{"compound": "LaCoB4", "space_group": "No. 55", "method": "r2SCAN", "theoretical density [g/cm3]": 6.22, "E_hull (compound itself excluded from the hull) [meV atom⁻¹]": 180, "crystal binding energy relative to isolated atoms [eV per atom]": 5.96, "density of states at the Fermi energy [per eV per atom]": 0.18}
{"compound": "LaAlGeS5", "space_group": "No. 14", "method": "r2SCAN+rVV10", "theoretical density [g/cm3]": 3.46, "crystal binding energy relative to isolated atoms [eV per atom]": 4.76}
{"compound": "Mo5NiP2", "space_group": "No. 69", "method": "r2SCAN+rVV10", "theoretical density [g/cm3]": 9.13, "E_hull (compound itself excluded from the hull) [meV atom⁻¹]": 139, "crystal binding energy relative to isolated atoms [eV per atom]": 5.52, "density of states at the Fermi energy [per eV per atom]": 0.60}
{"compound": "TaV4N5", "space_group": "No. 187", "method": "r2SCAN", "theoretical density [g/cm3]": 8.39, "E_hull (compound itself excluded from the hull) [meV atom⁻¹]": 50, "crystal binding energy relative to isolated atoms [eV per atom]": 6.35, "density of states at the Fermi energy [per eV per atom]": 0.09}
{"compound": "Y5N4", "space_group": "No. 12", "method": "r2SCAN", "theoretical density [g/cm3]": 5.56, "E_hull (compound itself excluded from the hull) [meV atom⁻¹]": 16, "crystal binding energy relative to isolated atoms [eV per atom]": 6.14, "density of states at the Fermi energy [per eV per atom]": 0.22}
{"compound": "Ir2WTe6", "space_group": "No. 2", "method": "r2SCAN+rVV10", "theoretical density [g/cm3]": 9.37, "E_hull (compound itself excluded from the hull) [meV atom⁻¹]": 27, "crystal binding energy relative to isolated atoms [eV per atom]": 4.53}
{"compound": "YMo2N3", "space_group": "No. 123", "method": "r2SCAN", "theoretical density [g/cm3]": 7.31, "E_hull (compound itself excluded from the hull) [meV atom⁻¹]": 48, "crystal binding energy relative to isolated atoms [eV per atom]": 5.97, "density of states at the Fermi energy [per eV per atom]": 0.33}
{"compound": "Lu2Sc6CrN9", "space_group": "No. 148", "method": "HSE06", "theoretical density [g/cm3]": 6.39, "E_hull (compound itself excluded from the hull) [meV atom⁻¹]": 47}
{"compound": "Ba4Sb2Se", "space_group": "I-42d", "method": "r2SCAN+rVV10", "theoretical density [g/cm3]": 5.33, "E_hull (compound itself excluded from the hull) [meV atom⁻¹]": -15, "crystal binding energy relative to isolated atoms [eV per atom]": 4.08}
{"compound": "ScAlZrO5", "space_group": "No. 2", "system": "spin-unpolarized", "method": "r2SCAN+U", "theoretical density [g/cm3]": 4.71}
{"compound": "In2AlN2", "space_group": "No. 36", "method": "r2SCAN", "theoretical density [g/cm3]": 6.11, "E_hull (compound itself excluded from the hull) [meV atom⁻¹]": 47, "crystal binding energy relative to isolated atoms [eV per atom]": 4.24, "density of states at the Fermi energy [per eV per atom]": 0.08}
{"compound": "LiAl(SeO4)2", "space_group": "No. 81", "method": "r2SCAN", "theoretical density [g/cm3]": 2.76, "E_hull (compound itself excluded from the hull) [meV atom⁻¹]": 54, "crystal binding energy relative to isolated atoms [eV per atom]": 4.16}
{"compound": "InZrN", "space_group": "P3m1", "method": "r2SCAN", "theoretical density [g/cm3]": 7.29, "crystal binding energy relative to isolated atoms [eV per atom]": 5.57, "density of states at the Fermi energy [per eV per atom]": 0.23}
{"compound": "WNF", "space_group": "No. 14", "method": "r2SCAN", "theoretical density [g/cm3]": 9.51, "E_hull (compound itself excluded from the hull) [meV atom⁻¹]": -13, "crystal binding energy relative to isolated atoms [eV per atom]": 6.00}
{"compound": "Ta2CO7", "space_group": "P-1", "method": "r2SCAN+rVV10", "theoretical density [g/cm3]": 6.64, "E_hull (compound itself excluded from the hull) [meV atom⁻¹]": 47, "crystal binding energy relative to isolated atoms [eV per atom]": 6.99}
{"compound": "CrGa4Ge", "space_group": "C2", "method": "r2SCAN", "theoretical density [g/cm3]": 6.21, "E_hull (compound itself excluded from the hull) [meV atom⁻¹]": 109, "crystal binding energy relative to isolated atoms [eV per atom]": 3.10, "density of states at the Fermi energy [per eV per atom]": 0.31}
{"compound": "NaZnSiO3(OH)", "space_group": "No. 19", "method": "r2SCAN", "theoretical density [g/cm3]": 3.27, "E_hull (compound itself excluded from the hull) [meV atom⁻¹]": -5, "crystal binding energy relative to isolated atoms [eV per atom]": 4.78}
{"compound": "HfSnMoTe6", "space_group": "No. 1", "method": "r2SCAN+rVV10", "theoretical density [g/cm3]": 7.07, "E_hull (compound itself excluded from the hull) [meV atom⁻¹]": 53, "crystal binding energy relative to isolated atoms [eV per atom]": 3.91, "density of states at the Fermi energy [per eV per atom]": 0.21}
{"compound": "Li8CaMg7P8", "space_group": "No. 216", "method": "r2SCANh", "theoretical density [g/cm3]": 1.92, "E_hull (compound itself excluded from the hull) [meV atom⁻¹]": 29}
{"compound": "Y9Fe4Ni2", "space_group": "No. 2", "method": "r2SCAN", "theoretical density [g/cm3]": 5.33, "crystal binding energy relative to isolated atoms [eV per atom]": 4.33, "density of states at the Fermi energy [per eV per atom]": 0.813}
{"compound": "CuMgFeO4", "space_group": "No. 74", "method": "r2SCAN+U", "theoretical density [g/cm3]": 4.67, "E_hull (compound itself excluded from the hull) [meV atom⁻¹]": 69}
{"compound": "Cr2GeO5", "space_group": "No. 59", "method": "r2SCAN+U", "theoretical density [g/cm3]": 4.96, "E_hull (compound itself excluded from the hull) [meV atom⁻¹]": 24}
{"compound": "Th2V3Tc", "space_group": "No. 166", "method": "r2SCAN", "theoretical density [g/cm3]": 10.20, "E_hull (compound itself excluded from the hull) [meV atom⁻¹]": 237, "crystal binding energy relative to isolated atoms [eV per atom]": 5.33, "density of states at the Fermi energy [per eV per atom]": 0.89}
{"compound": "VMo2S4", "space_group": "No. 12", "method": "r2SCAN", "theoretical density [g/cm3]": 5.32, "E_hull (compound itself excluded from the hull) [meV atom⁻¹]": 21, "crystal binding energy relative to isolated atoms [eV per atom]": 4.95}